Computed values

When TaPt (P4/nmm) is calculated with PET-OMat-S (machine-learned potential), the G_H is 81.50 GPa, the Hill-averaged Young's modulus is 218.3 GPa, the elastic stiffness constant C11 is 290.9 GPa, the elastic stiffness constant C12 is 238.6 GPa, the elastic stiffness constant C13 is 163.6 GPa and the elastic stiffness constant C33 is 325.0 GPa.
We ran PET-OMat-S (machine-learned potential) on Fe8Co2InSn (I4/mmm) and found that its G_H is 60.62 GPa, its Hill-averaged Young's modulus is 150.2 GPa, its elastic stiffness constant C11 is 198.1 GPa, its elastic stiffness constant C12 is 28.12 GPa, its elastic stiffness constant C13 is 72.43 GPa and its elastic stiffness constant C33 is 124.7 GPa.